With DFT (r2SCAN), we obtain for vanadium-doped β-Ga2O3 (C2/m) at a doping level of 6.3×10²⁰ cm⁻³ (1.67% of the gallium sites) (neutral impurity under periodic boundary conditions, site surrounded by 6 O, cell held at the undoped r2SCAN lattice, without spin-orbit coupling) (remark: not checked against measurements) a mean energy of the second-lowest minority-spin V d level in the conduction band (above the valence band edge) of 5.71 eV, a bottom of the second-lowest minority-spin V d level in the conduction band (above the valence band edge) of 5.37 eV, a top of the second-lowest minority-spin V d level in the conduction band (above the valence band edge) of 6.80 eV, a filling of the second-lowest minority-spin V d level in the conduction band of 0.0 % and a share on V of the second-lowest minority-spin V d level in the conduction band of 53 %.